Relaxed structures from a DFT study of Ta on Al's site in GaAlSb2 (P-4m2)

They can include metastable forms and reference structures, such as a clean host or a free molecule. Learned potentials proposed many of the starting structures, and made any amorphous part.

A periodic cell (Al11Ga12Sb24Ta, charge +2), relaxed in HSE06:
48
Lattice="-4.3383 -8.6766 -6.1288 4.3383 -8.6766 6.1288 -8.6766 4.3383 6.1288" pbc="T T T"
Al -6.545 -6.511 -3.029
Ta -2.173 -6.493 -3.024
Sb -2.173 -13.015 -1.527
Sb -6.522 -8.687 -1.538
Sb -2.177 -8.706 -1.511
Sb -6.52 -4.324 -1.536
Sb -2.163 -4.28 -1.498
Ga -4.411 -8.676 0.04
Ga -8.696 -4.408 -0.037
Ga -4.397 -4.343 0.037
Sb -0.007 -15.182 1.526
Sb -4.331 -10.857 1.523
Sb -0.012 -10.834 1.535
Sb -8.656 -6.527 1.521
Sb -4.328 -6.509 1.536
Sb -0.001 -6.503 1.55
Sb -8.7 -2.173 1.513
Sb -4.355 -2.165 1.529
Sb -0.02 -2.159 1.54
Al -6.508 -10.844 3.045
Al -10.834 -6.538 3.014
Al -2.179 -10.828 3.071
Al -6.5 -6.512 3.065
Al -2.171 -6.504 3.082
Al -6.504 -2.181 3.102
Al -2.19 -2.185 3.076
Sb -6.509 -13.009 4.574
Sb -6.509 -8.688 4.579
Sb -2.162 -8.677 4.607
Sb 2.153 -8.669 4.61
Sb -6.494 -4.356 4.598
Sb -2.17 -4.343 4.601
Sb -6.496 0.006 4.588
Ga -0.008 -8.676 6.141
Ga -8.664 -8.61 6.094
Ga -4.35 -8.614 6.089
Ga -4.328 -4.333 6.128
Ga -0.005 -4.332 6.123
Ga -4.341 -0.018 6.131
Ga -8.665 4.284 6.086
Ga -8.619 -4.32 6.157
Ga -8.608 -0.003 6.162
Sb 0.011 -6.5 7.636
Sb -4.308 -6.5 7.651
Sb -4.34 -2.175 7.652
Al -6.488 -6.462 9.141
Al -2.144 -6.509 9.187
Al -6.493 -2.166 9.19

A periodic cell (Al11Ga12Sb24Ta, charge +1, net moment 1 μB), relaxed in HSE06:
48
Lattice="-4.3383 -8.6766 -6.1288 4.3383 -8.6766 6.1288 -8.6766 4.3383 6.1288" pbc="T T T"
Al -6.51 -6.511 -3.05
Ta -2.158 -6.498 -3.031
Sb -6.504 -4.331 -1.551
Sb -2.171 -13.01 -1.545
Sb -6.514 -8.681 -1.539
Sb -2.164 -8.72 -1.474
Sb -2.173 -4.276 -1.471
Ga -4.329 -13.006 -0.002
Ga -4.383 -8.676 0.036
Ga -8.681 -4.386 -0.049
Ga -4.382 -4.328 0.035
Sb -0.003 -15.171 1.488
Sb -4.338 -10.851 1.532
Sb 0.011 -10.85 1.54
Sb -8.664 -6.519 1.508
Sb -4.325 -6.502 1.539
Sb 0.012 -6.493 1.53
Sb -8.673 -2.182 1.468
Sb -4.365 -2.153 1.535
Sb -0.013 -2.152 1.554
Al -10.828 -6.517 3.029
Al -6.508 -10.848 3.059
Al -2.166 -10.839 3.057
Al -6.504 -6.505 3.053
Al -2.154 -6.496 3.064
Al -6.519 -2.174 3.091
Al -2.192 -2.174 3.074
Sb -6.517 -13.026 4.57
Sb -6.5 -8.673 4.575
Sb -2.154 -8.674 4.577
Sb 2.165 -8.673 4.595
Sb -6.502 -4.353 4.594
Sb -2.156 -4.337 4.595
Sb -6.503 0.01 4.588
Ga -0.002 -8.677 6.125
Ga -8.669 -8.626 6.089
Ga -4.326 -8.64 6.089
Ga -4.327 -4.337 6.117
Ga -4.341 -0.017 6.123
Ga -8.674 4.302 6.1
Ga -8.632 -4.341 6.163
Ga -8.633 0.026 6.158
Sb -4.312 -6.503 7.64
Sb 0.028 -6.508 7.636
Sb -4.33 -2.181 7.649
Al -6.479 -6.486 9.158
Al -2.143 -6.514 9.172
Al -6.493 -2.166 9.181

A periodic cell (Al11Ga12Sb24Ta, net moment 2 μB), relaxed in HSE06:
48
Lattice="-4.3383 -8.6766 -6.1288 4.3383 -8.6766 6.1288 -8.6766 4.3383 6.1288" pbc="T T T"
Al -6.526 -6.509 -3.064
Ta -2.175 -6.499 -3.041
Sb -2.18 -13.021 -1.544
Sb -6.511 -8.672 -1.53
Sb -2.173 -8.734 -1.479
Sb -6.5 -4.338 -1.541
Sb -2.163 -4.272 -1.475
Ga -4.337 -13.016 0.004
Ga -4.363 -8.687 0.038
Ga 0.016 -8.691 0.029
Ga -8.669 -4.355 -0.022
Ga -4.354 -4.32 0.031
Sb -0.045 -15.187 1.491
Sb -4.352 -10.86 1.543
Sb 0.003 -10.864 1.537
Sb -8.672 -6.51 1.517
Sb -4.336 -6.502 1.537
Sb 0.001 -6.498 1.525
Sb -8.642 -2.172 1.496
Sb -4.339 -2.152 1.544
Sb 0.004 -2.151 1.544
Al -6.52 -10.851 3.072
Al -2.171 -10.846 3.062
Al -10.836 -6.518 3.055
Al -6.509 -6.503 3.061
Al -2.162 -6.495 3.061
Al -6.5 -2.168 3.08
Al -2.166 -2.162 3.074
Sb -6.514 -13.025 4.589
Sb -6.507 -8.672 4.585
Sb -2.16 -8.671 4.577
Sb 2.159 -8.672 4.587
Sb -6.511 -4.344 4.599
Sb -2.163 -4.332 4.596
Sb -6.506 0.007 4.595
Ga -8.683 -8.658 6.101
Ga -4.326 -8.664 6.105
Ga -0.003 -8.68 6.127
Ga -4.337 -4.337 6.124
Ga -4.34 -0.005 6.128
Ga -8.65 0.028 6.156
Sb -4.335 -6.506 7.643
Sb -0.006 -6.515 7.648
Sb -4.34 -2.175 7.652
Al -6.499 -6.493 9.179
Al -2.172 -6.51 9.185
Al -6.511 -2.169 9.185
Ga -4.35 -4.361 12.234

A periodic cell (Al11Ga12Sb24Ta, charge -1, net moment 1 μB), relaxed in HSE06:
48
Lattice="-4.3383 -8.6766 -6.1288 4.3383 -8.6766 6.1288 -8.6766 4.3383 6.1288" pbc="T T T"
Al -6.535 -6.51 -3.055
Ta -2.198 -6.489 -3.044
Sb -2.171 -13.008 -1.541
Sb -6.496 -8.669 -1.518
Sb -2.166 -8.708 -1.523
Sb -6.488 -4.338 -1.543
Sb -2.15 -4.277 -1.512
Ga -4.327 -13.011 0.011
Ga -8.674 -8.672 0
Ga -4.32 -8.691 0.041
Ga -0.013 -8.71 0.025
Ga -8.66 -4.325 -0.021
Ga -4.323 -4.325 0.028
Ga 0.011 -4.306 0.023
Sb -0.056 -15.199 1.521
Sb 0.004 -10.877 1.539
Sb -8.682 -6.499 1.514
Sb 0.007 -6.501 1.519
Sb -8.672 -2.176 1.542
Sb -0.003 -2.151 1.548
Sb -4.354 -10.86 1.559
Sb -4.345 -6.5 1.551
Sb -4.355 -2.154 1.553
Al -6.526 -10.854 3.071
Al -2.162 -10.854 3.062
Al -10.841 -6.512 3.055
Al -6.519 -6.496 3.061
Al -2.154 -6.488 3.053
Al 2.163 -6.502 3.061
Al -6.513 -2.164 3.089
Al -2.172 -2.15 3.074
Sb -6.513 -13.028 4.578
Sb -6.506 -8.668 4.57
Sb -2.154 -8.666 4.558
Sb 2.168 -8.677 4.584
Sb -6.518 -4.341 4.608
Sb -2.156 -4.327 4.593
Sb -6.51 0.011 4.599
Ga -8.668 -8.686 6.111
Ga -4.317 -8.705 6.102
Ga -0.001 -8.686 6.123
Ga -4.336 -4.345 6.123
Sb -4.342 -6.521 7.631
Sb -0.013 -6.52 7.649
Sb -4.343 -2.175 7.648
Al -6.497 -6.491 9.174
Al -2.183 -6.511 9.18
Ga -4.339 -4.351 12.24

A periodic cell (Al11Ga12Sb24Ta, charge -2), relaxed in HSE06 with forces of up to 0.12 eV/Å left:
48
Lattice="-4.3383 -8.6766 -6.1288 4.3383 -8.6766 6.1288 -8.6766 4.3383 6.1288" pbc="T T T"
Ta -2.728 -6.509 -3.637
Al -6.676 -6.544 -3.019
Al -2.294 -11.004 -2.923
Sb -2.288 -8.591 -1.699
Sb -2.241 -4.431 -1.715
Sb -6.43 -4.339 -1.601
Sb -6.579 -8.696 -1.489
Sb -1.925 -13.067 -1.31
Ga -8.627 -4.328 -0.176
Ga -0.124 -8.61 -0.101
Ga -0.099 -4.383 -0.098
Ga -4.342 -8.687 0.001
Ga -4.284 -4.347 -0.025
Ga -11.74 -4.365 1.027
Sb -0.617 -15.241 1.089
Sb -8.858 -2.148 1.336
Sb -4.385 -10.883 1.501
Sb -0.005 -10.762 1.468
Sb -8.838 -6.455 1.497
Sb -4.418 -6.5 1.519
Sb -0.001 -6.49 1.505
Sb -0.053 -2.261 1.533
Sb -4.414 -2.143 1.465
Al -6.661 -2.169 2.941
Al -2.166 -10.845 2.991
Al -6.63 -6.48 3.02
Al -2.195 -6.471 3.004
Al -6.563 -10.838 3.057
Al -2.245 -2.162 3.053
Al 2.05 -10.692 3.175
Al 2.093 -6.505 3.217
Sb -2.049 -8.652 4.502
Sb -6.533 -8.639 4.547
Sb -6.587 -4.301 4.538
Sb -6.591 -0.018 4.523
Sb -6.558 -13.027 4.565
Sb -2.216 -4.335 4.597
Sb 2.449 -8.632 4.791
Ga -4.251 -8.662 5.941
Ga 0.128 -8.644 6.04
Ga 0.061 -4.362 6.045
Ga -4.413 -4.336 6.125
Ga -4.449 -0.001 6.141
Ga -7.443 -8.701 7.099
Sb -4.495 -6.548 7.62
Sb -0.137 -6.511 7.636
Sb -4.452 -2.169 7.685
Al -2.312 -6.503 9.149

A periodic cell (Al11Ga12Sb24Ta, charge -4), relaxed in HSE06 with forces of up to 0.13 eV/Å left:
48
Lattice="-4.3383 -8.6766 -6.1288 4.3383 -8.6766 6.1288 -8.6766 4.3383 6.1288" pbc="T T T"
Ta -3.085 -6.514 -3.715
Al -2.351 -10.973 -3.006
Al -5.4 -6.528 -2.43
Sb -2.392 -8.575 -1.8
Sb -2.342 -4.445 -1.815
Sb -6.454 -4.299 -1.464
Sb -2.024 -13.058 -1.426
Sb -6.54 -8.715 -1.409
Ga -0.22 -8.634 -0.194
Ga -0.206 -4.376 -0.185
Ga -4.3 -8.796 0.048
Ga -8.67 -4.266 -0.047
Ga -4.249 -4.21 0.01
Ga -11.957 -4.251 0.827
Sb -0.901 -15.201 0.897
Sb -0.051 -10.79 1.385
Sb -0.062 -6.505 1.426
Sb -0.099 -2.236 1.435
Sb -8.823 -6.459 1.526
Sb -4.385 -6.487 1.454
Sb -8.986 -2.139 1.533
Sb -4.347 -10.958 1.563
Sb -4.392 -2.069 1.556
Al -2.126 -10.88 3.046
Al -6.57 -6.467 2.989
Al -2.214 -6.495 3.017
Al -6.683 -2.136 2.951
Al -6.553 -10.855 3.059
Al 2.024 -10.728 3.091
Al 2.035 -6.521 3.14
Al -2.199 -2.133 3.085
Sb -6.506 -13.064 4.53
Sb -6.464 -8.631 4.515
Sb -6.596 -4.293 4.533
Sb -6.609 0.008 4.539
Sb -2.07 -8.674 4.55
Sb -2.183 -4.338 4.599
Sb 2.344 -8.659 4.693
Ga -4.26 -8.724 6.04
Ga 0.104 -8.566 6.113
Ga 0.054 -4.473 6.13
Ga -4.401 -4.343 6.099
Ga -4.451 0.021 6.146
Ga -7.612 -8.79 6.935
Sb -4.453 -6.536 7.626
Sb -4.452 -2.171 7.668
Sb 0.138 -6.529 7.819
Al -2.194 -6.525 9.066

A periodic cell (Al11Ga12Sb24Ta, charge -3, net moment 1 μB), relaxed in HSE06 with forces of up to 0.14 eV/Å left:
48
Lattice="-4.3383 -8.6766 -6.1288 4.3383 -8.6766 6.1288 -8.6766 4.3383 6.1288" pbc="T T T"
Ta -3.063 -6.507 -3.712
Al -2.347 -10.957 -3.02
Al -6.289 -6.535 -2.918
Sb -2.366 -8.565 -1.795
Sb -2.318 -4.458 -1.803
Sb -6.43 -4.31 -1.492
Sb -1.989 -13.042 -1.442
Sb -6.539 -8.719 -1.427
Ga -0.199 -8.62 -0.185
Ga -0.186 -4.388 -0.173
Ga -8.636 -4.26 -0.054
Ga -4.234 -13.076 -0.014
Ga -4.292 -8.723 0.029
Ga -4.24 -4.299 0.005
Sb -0.833 -15.203 0.784
Ga -11.93 -4.283 0.871
Sb -0.043 -10.782 1.381
Sb -0.054 -6.504 1.442
Sb -0.11 -2.243 1.437
Sb -8.815 -6.454 1.518
Sb -4.386 -6.495 1.519
Sb -8.985 -2.145 1.529
Sb -4.399 -2.134 1.539
Sb -4.339 -10.898 1.551
Al -2.115 -10.855 3.046
Al -6.593 -6.465 3.02
Al -2.19 -6.498 3.045
Al -6.685 -2.152 2.959
Al -6.543 -10.839 3.064
Al 2.03 -10.744 3.083
Al 2.038 -6.521 3.147
Al -2.209 -2.167 3.09
Sb -6.446 -8.631 4.538
Sb -6.489 -13.031 4.559
Sb -2.041 -8.668 4.581
Sb -2.168 -4.351 4.636
Sb -6.582 -4.292 4.552
Sb -6.591 -0.015 4.559
Sb 2.377 -8.676 4.678
Ga -4.239 -8.724 6.054
Ga 0.158 -8.64 6.109
Ga -4.39 -4.339 6.127
Ga -4.436 0.009 6.157
Ga -7.577 -8.764 6.957
Sb -4.426 -6.542 7.638
Sb -4.442 -2.169 7.688
Sb 0.063 -6.525 7.766
Al -2.214 -6.515 9.155

A periodic cell (Al11Ga12Sb24Ta, charge -1, net moment 3 μB), relaxed in HSE06:
48
Lattice="-4.3383 -8.6766 -6.1288 4.3383 -8.6766 6.1288 -8.6766 4.3383 6.1288" pbc="T T T"
Ta -2.277 -6.51 -3.176
Al -6.569 -6.514 -3.058
Sb -2.189 -12.995 -1.557
Sb -6.49 -8.67 -1.512
Sb -2.121 -8.642 -1.505
Sb -6.496 -4.35 -1.53
Sb -2.135 -4.372 -1.514
Ga -0.027 -12.988 -0.032
Ga -8.677 -8.669 0.001
Ga -4.298 -8.685 0.008
Ga 0.006 -8.703 0.036
Ga -8.652 -4.33 0.011
Ga -4.304 -4.315 -0.001
Ga -0.007 -4.297 0.03
Sb -0.177 -15.18 1.429
Sb -4.352 -10.855 1.545
Sb -8.663 -6.508 1.535
Sb -4.332 -6.496 1.521
Sb 0.022 -6.5 1.514
Sb -4.297 -2.159 1.548
Sb 0.04 -2.126 1.548
Sb 0 -10.879 1.551
Sb -8.613 -2.174 1.553
Al -2.149 -6.495 3.045
Al -6.52 -10.855 3.078
Al -2.175 -10.858 3.074
Al 2.16 -10.892 3.083
Al -10.822 -6.46 3.091
Al -6.49 -6.504 3.073
Al 2.164 -6.505 3.07
Al -6.464 -2.159 3.077
Al -2.13 -2.149 3.075
Sb -6.503 -13.021 4.61
Sb -6.505 -8.679 4.602
Sb -2.155 -8.664 4.576
Sb 2.152 -8.696 4.569
Sb -6.51 -4.334 4.604
Sb -2.169 -4.333 4.594
Sb -6.52 0.003 4.612
Ga -4.313 -8.705 6.125
Ga 0.001 -8.683 6.134
Ga 4.314 -8.694 6.097
Ga -4.342 -4.348 6.131
Ga -0.005 -4.337 6.135
Sb -4.36 -6.525 7.649
Sb -0.052 -6.51 7.654
Sb -4.343 -2.17 7.652
Al -2.205 -6.511 9.202

A periodic cell (Al11Ga12Sb24Ta, charge +2), relaxed in DD-RSH-CAM:
48
Lattice="-4.3383 -8.6766 -6.1288 4.3383 -8.6766 6.1288 -8.6766 4.3383 6.1288" pbc="T T T"
Al -6.548 -6.511 -3.028
Ta -2.175 -6.491 -3.018
Sb -2.173 -13.018 -1.532
Sb -6.521 -8.688 -1.544
Sb -2.177 -8.712 -1.519
Sb -6.517 -4.323 -1.543
Sb -2.162 -4.27 -1.504
Ga -4.409 -8.676 0.04
Ga -8.694 -4.405 -0.038
Ga -4.394 -4.343 0.036
Sb -0.012 -15.183 1.534
Sb -4.331 -10.857 1.529
Sb -0.012 -10.836 1.543
Sb -8.654 -6.525 1.526
Sb -4.326 -6.509 1.542
Sb -8.7 -2.174 1.521
Sb -4.355 -2.166 1.534
Sb -0.022 -2.156 1.548
Sb -0.003 -6.503 1.555
Al -6.508 -10.844 3.045
Al -10.833 -6.542 3.012
Al -2.18 -10.827 3.07
Al -6.499 -6.513 3.064
Al -2.17 -6.504 3.082
Al -6.503 -2.182 3.102
Al -2.191 -2.186 3.077
Sb -6.509 -13.009 4.568
Sb -6.509 -8.689 4.573
Sb -2.162 -8.677 4.601
Sb 2.152 -8.667 4.605
Sb -6.496 -4.357 4.592
Sb -2.17 -4.343 4.596
Sb -6.496 0.006 4.581
Ga -0.008 -8.677 6.141
Ga -8.664 -8.613 6.095
Ga -4.349 -8.618 6.09
Ga -4.329 -4.334 6.127
Ga -0.005 -4.331 6.123
Ga -4.341 -0.018 6.13
Ga -8.664 4.287 6.087
Ga -8.622 -4.322 6.158
Ga -8.608 -0.001 6.162
Sb 0.011 -6.5 7.641
Sb -4.306 -6.502 7.656
Sb -4.34 -2.176 7.658
Al -6.488 -6.458 9.139
Al -2.143 -6.508 9.187
Al -6.494 -2.167 9.188

A periodic cell (Al11Ga12Sb24Ta, charge +1, net moment 1 μB), relaxed in DD-RSH-CAM:
48
Lattice="-4.3383 -8.6766 -6.1288 4.3383 -8.6766 6.1288 -8.6766 4.3383 6.1288" pbc="T T T"
Al -6.51 -6.513 -3.057
Ta -2.156 -6.498 -3.027
Sb -6.504 -4.338 -1.557
Sb -2.163 -13.002 -1.546
Sb -6.509 -8.676 -1.541
Sb -2.162 -8.721 -1.483
Sb -2.171 -4.277 -1.476
Ga -4.33 -13.005 -0.009
Ga -4.379 -8.682 0.036
Ga -8.679 -4.383 -0.046
Ga -4.38 -4.325 0.032
Sb 0.003 -15.174 1.498
Sb -4.335 -10.858 1.541
Sb 0.006 -10.847 1.542
Sb -8.661 -6.517 1.514
Sb -4.331 -6.501 1.536
Sb 0.016 -6.5 1.54
Sb -8.673 -2.178 1.471
Sb -4.361 -2.156 1.547
Sb -0.017 -2.147 1.552
Al -10.831 -6.515 3.024
Al -6.511 -10.851 3.055
Al -2.166 -10.837 3.065
Al -6.503 -6.505 3.057
Al -2.158 -6.497 3.06
Al -6.522 -2.172 3.09
Al -2.188 -2.174 3.079
Sb -6.51 -13.022 4.568
Sb -6.507 -8.678 4.566
Sb -2.151 -8.668 4.577
Sb 2.164 -8.676 4.588
Sb -6.5 -4.348 4.59
Sb -2.163 -4.342 4.592
Sb -6.51 0.008 4.582
Ga 0 -8.679 6.13
Ga -8.664 -8.631 6.095
Ga -4.332 -8.642 6.081
Ga -4.33 -4.34 6.123
Ga -4.343 -0.011 6.12
Ga -8.634 -4.338 6.158
Ga -8.632 0.018 6.161
Sb -4.309 -6.515 7.645
Sb 0.02 -6.502 7.637
Sb -4.336 -2.174 7.649
Al -6.482 -6.49 9.155
Al -2.144 -6.511 9.176
Al -6.49 -2.162 9.189
Ga -4.332 -4.37 12.225

A periodic cell (Al11Ga12Sb24Ta, net moment 2 μB), relaxed in DD-RSH-CAM:
48
Lattice="-4.3383 -8.6766 -6.1288 4.3383 -8.6766 6.1288 -8.6766 4.3383 6.1288" pbc="T T T"
Al -6.525 -6.512 -3.071
Ta -2.173 -6.5 -3.039
Sb -2.175 -13.016 -1.548
Sb -6.504 -8.67 -1.534
Sb -2.173 -8.731 -1.485
Sb -6.503 -4.344 -1.549
Sb -2.163 -4.274 -1.48
Ga -4.357 -8.692 0.035
Ga 0.012 -8.692 0.022
Ga -8.67 -4.352 -0.02
Ga -4.355 -4.32 0.025
Sb -0.039 -15.191 1.499
Sb 0.001 -10.861 1.541
Sb -8.669 -6.509 1.524
Sb -4.338 -6.502 1.535
Sb 0.006 -6.502 1.525
Sb -8.64 -2.169 1.499
Sb 0.007 -2.146 1.547
Sb -4.351 -10.863 1.552
Sb -4.335 -2.157 1.554
Al -6.523 -10.853 3.071
Al -2.171 -10.843 3.068
Al -10.835 -6.512 3.056
Al -6.507 -6.504 3.065
Al -2.16 -6.494 3.056
Al 2.166 -6.507 3.061
Al -6.502 -2.165 3.077
Al -2.161 -2.163 3.076
Sb -6.513 -13.021 4.588
Sb -6.511 -8.677 4.583
Sb -2.156 -8.663 4.574
Sb 2.158 -8.677 4.58
Sb -6.509 -4.339 4.594
Sb -2.169 -4.336 4.592
Sb -6.512 0.006 4.593
Ga -8.684 -8.664 6.108
Ga -4.327 -8.669 6.101
Ga -0.002 -8.68 6.131
Ga -4.339 -4.339 6.128
Ga 0 -4.338 6.128
Ga -4.34 0 6.124
Ga -8.656 0.027 6.155
Sb -4.335 -6.515 7.648
Sb -0.013 -6.509 7.654
Sb -4.345 -2.169 7.654
Al -6.501 -6.499 9.18
Al -2.175 -6.509 9.19
Ga -4.35 -4.356 12.233

A periodic cell (Al11Ga12Sb24Ta, charge -1, net moment 1 μB), relaxed in DD-RSH-CAM:
48
Lattice="-4.3383 -8.6766 -6.1288 4.3383 -8.6766 6.1288 -8.6766 4.3383 6.1288" pbc="T T T"
Al -6.534 -6.514 -3.063
Ta -2.205 -6.488 -3.041
Sb -6.49 -4.346 -1.551
Sb -2.169 -13.008 -1.547
Sb -6.489 -8.665 -1.519
Sb -2.165 -8.71 -1.524
Sb -2.149 -4.275 -1.511
Ga -4.33 -13.012 0.007
Ga -8.675 -8.669 -0.005
Ga -4.315 -8.693 0.042
Ga -0.01 -8.708 0.018
Ga -8.653 -4.32 -0.015
Ga -4.325 -4.321 0.023
Ga 0.007 -4.304 0.024
Sb -0.056 -15.204 1.519
Sb 0.001 -10.873 1.542
Sb -8.68 -6.5 1.52
Sb -4.347 -6.495 1.549
Sb 0.008 -6.504 1.518
Sb -8.674 -2.171 1.547
Sb -4.353 -10.866 1.565
Sb -4.347 -2.157 1.562
Sb 0 -2.145 1.553
Al -2.154 -6.486 3.048
Al -6.528 -10.855 3.071
Al -2.162 -10.854 3.066
Al -10.839 -6.509 3.058
Al -6.518 -6.5 3.064
Al 2.162 -6.503 3.062
Al -6.513 -2.162 3.082
Al -2.166 -2.15 3.08
Sb -6.505 -13.024 4.581
Sb -6.506 -8.674 4.573
Sb -2.148 -8.661 4.551
Sb 2.164 -8.678 4.579
Sb -6.514 -4.338 4.598
Sb -2.163 -4.33 4.591
Sb -6.515 0.009 4.593
Ga -8.671 -8.69 6.114
Ga -4.311 -8.707 6.101
Ga -0.002 -8.686 6.126
Ga -4.34 -4.348 6.127
Sb -4.344 -6.528 7.638
Sb -4.347 -2.17 7.649
Sb -0.02 -6.516 7.655
Al -6.5 -6.494 9.176
Al -2.187 -6.508 9.184
Ga -4.339 -4.349 12.236

A periodic cell (Al11Ga12Sb24Ta, charge -2), relaxed in DD-RSH-CAM:
48
Lattice="-4.3383 -8.6766 -6.1288 4.3383 -8.6766 6.1288 -8.6766 4.3383 6.1288" pbc="T T T"
Ta -2.734 -6.509 -3.624
Al -6.677 -6.545 -3.026
Al -2.3 -11.011 -2.916
Sb -2.285 -8.591 -1.71
Sb -2.234 -4.432 -1.726
Sb -6.423 -4.341 -1.609
Sb -6.577 -8.694 -1.493
Sb -1.889 -13.067 -1.297
Ga -8.63 -4.327 -0.184
Ga -0.126 -8.607 -0.101
Ga -0.098 -4.384 -0.099
Ga -4.336 -8.689 0
Ga -4.276 -4.345 -0.024
Ga -11.738 -4.369 1.03
Sb -0.618 -15.243 1.082
Sb -8.872 -2.147 1.339
Sb -4.387 -10.888 1.505
Sb -0.012 -10.761 1.468
Sb -8.849 -6.45 1.503
Sb -4.421 -6.5 1.525
Sb 0.007 -6.488 1.515
Sb -0.062 -2.262 1.538
Sb -4.419 -2.138 1.469
Al -6.669 -2.17 2.935
Al -2.169 -10.844 2.99
Al -6.637 -6.477 3.017
Al -2.194 -6.469 3.002
Al -6.566 -10.838 3.055
Al -2.251 -2.162 3.055
Al 2.043 -10.687 3.182
Al 2.097 -6.503 3.231
Sb -6.548 -8.637 4.537
Sb -2.042 -8.65 4.497
Sb -6.587 -4.3 4.533
Sb -6.589 -0.019 4.515
Sb -6.574 -13.028 4.557
Sb -2.212 -4.335 4.596
Sb 2.487 -8.631 4.801
Ga -4.254 -8.663 5.934
Ga 0.144 -8.642 6.035
Ga 0.076 -4.365 6.039
Ga -4.413 -4.339 6.127
Ga -4.449 0.001 6.143
Ga -7.441 -8.7 7.1
Sb -4.509 -6.555 7.627
Sb -0.143 -6.511 7.64
Sb -4.458 -2.169 7.693
Al -2.32 -6.504 9.146

A periodic cell (Al11Ga12Sb24Ta, charge -4), relaxed in DD-RSH-CAM:
48
Lattice="-4.3383 -8.6766 -6.1288 4.3383 -8.6766 6.1288 -8.6766 4.3383 6.1288" pbc="T T T"
Ta -3.089 -6.515 -3.711
Al -2.357 -10.978 -3.002
Al -5.404 -6.529 -2.428
Sb -2.393 -8.572 -1.814
Sb -2.341 -4.449 -1.832
Sb -6.458 -4.298 -1.468
Sb -1.991 -13.056 -1.414
Sb -6.545 -8.716 -1.413
Ga -0.224 -8.629 -0.198
Ga -0.21 -4.38 -0.19
Ga -4.296 -8.799 0.046
Ga -8.678 -4.262 -0.049
Ga -4.244 -4.206 0.007
Ga -11.965 -4.255 0.82
Sb -0.912 -15.202 0.898
Sb -0.057 -10.786 1.384
Sb -0.055 -6.504 1.437
Sb -0.106 -2.241 1.434
Sb -8.833 -6.453 1.533
Sb -4.386 -6.485 1.453
Sb -8.997 -2.138 1.547
Sb -4.349 -10.964 1.566
Sb -4.395 -2.064 1.561
Al -6.688 -2.135 2.948
Al -2.128 -10.879 3.046
Al -6.574 -6.461 2.983
Al -2.214 -6.495 3.016
Al -6.556 -10.855 3.056
Al 2.019 -10.723 3.094
Al -2.202 -2.133 3.086
Al 2.039 -6.521 3.156
Sb -6.517 -13.069 4.515
Sb -2.062 -8.672 4.547
Sb -6.47 -8.627 4.503
Sb -6.596 -4.291 4.529
Sb -6.609 0.009 4.533
Sb -2.176 -4.338 4.598
Sb 2.378 -8.662 4.703
Ga -4.261 -8.729 6.038
Ga 0.119 -8.559 6.114
Ga 0.069 -4.482 6.131
Ga -4.399 -4.344 6.1
Ga -4.455 0.024 6.15
Ga -7.618 -8.788 6.928
Sb -4.459 -6.54 7.633
Sb -4.458 -2.171 7.676
Sb 0.16 -6.531 7.844
Al -2.191 -6.529 9.057

A periodic cell (Al11Ga12Sb24Ta, charge -3, net moment 1 μB), relaxed in DD-RSH-CAM with forces of up to 0.12 eV/Å left:
48
Lattice="-4.3383 -8.6766 -6.1288 4.3383 -8.6766 6.1288 -8.6766 4.3383 6.1288" pbc="T T T"
Ta -3.074 -6.507 -3.7
Al -2.354 -10.962 -3.016
Al -6.286 -6.536 -2.918
Sb -2.362 -8.563 -1.808
Sb -2.313 -4.461 -1.819
Sb -6.427 -4.31 -1.495
Sb -1.956 -13.039 -1.434
Sb -6.538 -8.719 -1.429
Ga -0.202 -8.615 -0.189
Ga -0.188 -4.392 -0.177
Ga -8.639 -4.254 -0.056
Ga -4.22 -13.08 -0.018
Ga -4.284 -8.725 0.028
Ga -4.23 -4.297 0.005
Sb -0.842 -15.204 0.778
Ga -11.934 -4.286 0.868
Sb -0.05 -10.78 1.378
Sb -0.119 -2.246 1.437
Sb -4.388 -6.494 1.524
Sb -0.047 -6.504 1.452
Sb -8.826 -6.447 1.523
Sb -9.003 -2.144 1.542
Sb -4.404 -2.131 1.545
Sb -4.34 -10.902 1.556
Al -2.116 -10.855 3.046
Al -6.599 -6.461 3.016
Al -2.189 -6.497 3.045
Al -6.694 -2.151 2.955
Al -6.546 -10.839 3.061
Al 2.024 -10.739 3.085
Al -2.213 -2.167 3.091
Al 2.041 -6.521 3.163
Sb -6.498 -13.033 4.548
Sb -6.453 -8.627 4.526
Sb -6.581 -4.29 4.548
Sb -2.033 -8.668 4.577
Sb -2.163 -4.351 4.634
Sb -6.59 -0.016 4.552
Sb 2.411 -8.68 4.686
Ga -4.24 -8.73 6.051
Ga 0.174 -8.638 6.106
Ga -4.389 -4.341 6.13
Ga -4.436 0.011 6.16
Ga -7.58 -8.764 6.954
Sb -4.435 -6.547 7.644
Sb -4.448 -2.169 7.697
Sb 0.067 -6.526 7.775
Al -2.217 -6.518 9.149
